Simulation summary

1. rhombohedral InGaS₃ [R3c, rhombohedral], biaxial ε∥ = -3%, (0001) plane: PBEsol (remark: without LO-TO splitting) highest zone-center phonon frequency 367 cm⁻¹
2. cubic CoSbS [P2₁3, cubic], biaxial ε∥ = -2.4%, (001) plane: PBEsol (remark: without LO-TO splitting) highest zone-center phonon frequency 372 cm⁻¹
3. rhombohedral Al₂SeS [R3m, rhombohedral]: optB88-vdW (remark: without LO-TO splitting) highest zone-center phonon frequency 471 cm⁻¹
4. monoclinic TiPt₂PdSi₄ [Pm, monoclinic]: PET-OMat-S (machine-learned potential) (remark: without LO-TO splitting) highest zone-center phonon frequency 383 cm⁻¹
5. BN, ultrathin sheet, +2.4% uniaxial strain along the shortest lattice vector, other dimensions fixed: PET-MAD-S 1.6 (machine-learned potential) (remark: without LO-TO splitting) highest zone-center phonon frequency 1193 cm⁻¹
6. trigonal Hg₂SSe [P3m1, trigonal]: MACE-MPA-0 (machine-learned potential) (remark: without LO-TO splitting) highest zone-center phonon frequency 219 cm⁻¹
7. rhombohedral BiScO₃ [R3c, rhombohedral]: PBE (remark: without LO-TO splitting) highest zone-center phonon frequency 630 cm⁻¹
8. rocksalt HfN [Fm3̄m, cubic]: PBEsol (remark: without LO-TO splitting) highest zone-center phonon frequency 511 cm⁻¹
9. GaAlAsSb [P3m1]: PBE+D3 (remark: without LO-TO splitting) highest zone-center phonon frequency 352 cm⁻¹
10. orthorhombic TiTaNbCo₉ [Amm2, orthorhombic]: SevenNet-0 (machine-learned potential) (remark: without LO-TO splitting) highest zone-center phonon frequency 242 cm⁻¹
11. trigonal SnSiGe₂ [P3m1, trigonal], biaxial ε∥ = +1%, (0001) plane: LDA (remark: without LO-TO splitting) highest zone-center phonon frequency 352 cm⁻¹
12. ZnSnN2 [R3m]: PET-MAD-S 1.6+D3(BJ) (machine-learned potential) (remark: without LO-TO splitting) highest zone-center phonon frequency 666 cm⁻¹